First-principles data

According to r²SCAN, tetragonal Li$_2$MgZnSb$_2$ (I-42d) has a hole mass in the heaviest direction of 0.38 mₑ, a holes' distance to the next band at their edge of 0.00 eV, an electrons' least distance to the next band, among the states near their edge of 0.00 eV, a holes' least distance to the next band, among the states near their edge of 0.00 eV and a greatest mass of either carrier in any direction in r2SCAN of 0.39 mₑ.
At the r²SCAN level, ZnSb2O6 (P-31m) shows a hole mass in the heaviest direction of 11.56 mₑ, a holes' distance to the next band at their edge of 0.57 eV, a least vertical distance from the electrons' band to the next, near its edge of 3.97 eV and a holes' least distance to the next band, among the states near their edge of 0.18 eV.
According to r2SCAN+rVV10, zinc-blende MnS has a hole mass in the heaviest direction of 3.77 mₑ, a holes' distance to the next band at their edge of 0.35 eV, an electrons' least distance to the next band, among the states near their edge of 0.63 eV and a holes' least distance to the next band, among the states near their edge of 0.00 eV.
At the r2SCAN+rVV10 level, Zn7O6Cl2 (P-4m2) (remark: or more) shows a hole mass in the heaviest direction of 50 mₑ.
At the r²SCAN level, hexagonal ordered MnSe$_{0.5}$S$_{0.5}$ (P6$_3$/mmc) shows a hole mass in the heaviest direction of 0.67 mₑ, a holes' distance to the next band at their edge of 0.00 eV, an electrons' least distance to the next band, among the states near their edge of 0.18 eV and a holes' least distance to the next band, among the states near their edge of 0.00 eV.
According to r²SCAN, TlBiS2 (R3m) has a hole mass in the heaviest direction of 0.32 mₑ, a density-of-states mass of the holes of 0.28 mₑ, a holes' distance to the next band at their edge of 1.62 eV, a holes' least distance to the next band, among the states near their edge of 1.51 eV and a greatest mass of either carrier in any direction of 0.32 mₑ.
According to r2SCAN+rVV10, cubic ThCoBi (F-43m) has a hole mass in the heaviest direction of 1.29 mₑ, a holes' distance to the next band at their edge of 0.00 eV, an electrons' least distance to the next band, among the states near their edge of 0.34 eV, a holes' least distance to the next band, among the states near their edge of 0.00 eV and a mean mass of the heavier carrier of 1.29 mₑ.
At the r2SCAN+rVV10 level, β-GaS shows a hole mass in the heaviest direction of 2.49 mₑ, a holes' distance to the next band at their edge of 1.39 eV, an electrons' least distance to the next band, among the states near their edge of 0.23 eV, a holes' least distance to the next band, among the states near their edge of 1.01 eV and a mean hole mass within the layers of 2.49 mₑ.
According to r2SCAN+rVV10, rhombohedral InGaS$_3$ (R3m) has a hole mass in the heaviest direction of 3.82 mₑ, a holes' distance to the next band at their edge of 0.14 eV, an electrons' least distance to the next band, among the states near their edge of 1.71 eV, a holes' least distance to the next band, among the states near their edge of 0.00 eV, a distance from the electrons' edge to the other spin's of 0.00 eV and a distance from the holes' edge to the other spin's of 0.00 eV.
According to r2SCAN+rVV10, alpha-CrO(OH) (R3m) has a hole mass in the heaviest direction of 4.11 mₑ, a holes' distance to the next band at their edge of 0.17 eV, an electrons' least distance to the next band, among the states near their edge of 0.02 eV and a holes' least distance to the next band, among the states near their edge of 0.09 eV.
According to r2SCAN+rVV10, rhombohedral Ga$_2$Se$_3$ (R3m) has a hole mass in the heaviest direction of 8.74 mₑ, a holes' distance to the next band at their edge of 0.51 eV, an electrons' least distance to the next band, among the states near their edge of 0.85 eV, a holes' least distance to the next band, among the states near their edge of 0.21 eV and a mean hole mass within the layers of 0.43 mₑ.
At the r²SCAN level, MgZnC (F-43m) shows a hole mass in the heaviest direction of 0.56 mₑ and a holes' distance to the next band at their edge of 0.00 eV.
At the r2SCAN+rVV10 level, orthorhombic Tl$_2$HgS$_2$ (Pbam) shows a hole mass in the heaviest direction of 2.77 mₑ, a holes' distance to the next band at their edge of 0.33 eV, an electrons' least distance to the next band, among the states near their edge of 0.15 eV, a holes' least distance to the next band, among the states near their edge of 0.23 eV and a mean mass of the heavier carrier of 1.29 mₑ.
According to r2SCAN+rVV10, tetragonal Cs$_2$HgPdI$_6$ (I4/mmm) has a hole mass in the heaviest direction of 3.03 mₑ, a holes' distance to the next band at their edge of 0.15 eV, an electrons' least distance to the next band, among the states near their edge of 1.19 eV, a holes' least distance to the next band, among the states near their edge of 0.02 eV, a greatest mass of either carrier in any direction of 3.03 mₑ and a greater of the two carriers' density-of-states masses of 3.06 mₑ.
At the r2SCAN+rVV10 level, Ge4Si (I41/a) shows a hole mass in the heaviest direction of 0.25 mₑ, a holes' distance to the next band at their edge of 0.00 eV, an electrons' least distance to the next band, among the states near their edge of 0.29 eV, a holes' least distance to the next band, among the states near their edge of 0.00 eV and a complexity factor of the electrons of 14.6.
At the r²SCAN level, SrGe2B2O8 (Pnma) shows a hole mass in the heaviest direction of 48.66 mₑ, a holes' distance to the next band at their edge of 0.06 eV, an electrons' least distance to the next band, among the states near their edge of 1.19 eV, a holes' least distance to the next band, among the states near their edge of 0.00 eV, a distance from the electrons' edge to the other spin's of 0.00 eV and a distance from the holes' edge to the other spin's of 0.00 eV.
According to r²SCAN, KZn₄AsP₂ (R3m) has a hole mass in the heaviest direction of 5.79 mₑ, a holes' distance to the next band at their edge of 0.00 eV, an electrons' least distance to the next band, among the states near their edge of 0.98 eV, a holes' least distance to the next band, among the states near their edge of 0.00 eV and a complexity factor of the electrons of 16.8.
At the r2SCAN+rVV10 level, monoclinic BaPb$_2$S$_3$ (C2/m) shows a hole mass in the heaviest direction of 1.80 mₑ, a holes' distance to the next band at their edge of 0.63 eV, an electrons' least distance to the next band, among the states near their edge of 0.70 eV, a holes' least distance to the next band, among the states near their edge of 0.40 eV, a distance from the electrons' edge to the other spin's of 0.00 eV and a distance from the holes' edge to the other spin's of 0.00 eV.
At the r²SCAN level, monoclinic KCrHfS$_4$ (P2/m) (remark: or more) shows a hole mass in the heaviest direction of 50 mₑ.
At the r2SCAN+rVV10 level, alpha-GeTe (R3m) shows a hole mass in the heaviest direction of 0.21 mₑ, a holes' distance to the next band at their edge of 1.61 eV, an electrons' least distance to the next band, among the states near their edge of 0.23 eV, a holes' least distance to the next band, among the states near their edge of 1.48 eV and a greatest mass of either carrier in any direction of 0.32 mₑ. In the lab, GeTe (R3m) shows a hole mass of 0.3 m_e (2e+20 carriers per cm³, density-of-states).
According to r2SCAN+rVV10, tetragonal CsAu$_2$Bi (P4/nmm) has a hole mass in the heaviest direction of 2.38 mₑ, a holes' distance to the next band at their edge of 0.64 eV, an electrons' least distance to the next band, among the states near their edge of 0.30 eV, a holes' least distance to the next band, among the states near their edge of 0.32 eV, a mean mass of the heavier carrier of 0.56 mₑ and a contrast between the electrons' and the holes' directions of 1.6.
According to r²SCAN, SrBe2N2 (I4/mcm) has a hole mass in the heaviest direction of 13.17 mₑ, a density-of-states mass of the holes of 6.55 mₑ, a holes' distance to the next band at their edge of 0.48 eV, a holes' least distance to the next band, among the states near their edge of 0.10 eV and a limited density-of-states mass of the electrons of 0.48 mₑ.
At the r²SCAN level, orthorhombic TlCuO (Cmcm) shows a hole mass in the heaviest direction of 13.551 mₑ, a holes' distance to the next band at their edge of 0.19 eV and a mean mass of the heavier carrier of 1.50 mₑ.
According to r2SCAN+rVV10, trigonal SiPCl (P-3m1) has a hole mass in the heaviest direction of 3.51 mₑ, a holes' distance to the next band at their edge of 0.00 eV, an electrons' least distance to the next band, among the states near their edge of 0.07 eV, a holes' least distance to the next band, among the states near their edge of 0.00 eV and a limited density-of-states mass of the electrons of 1.69 mₑ.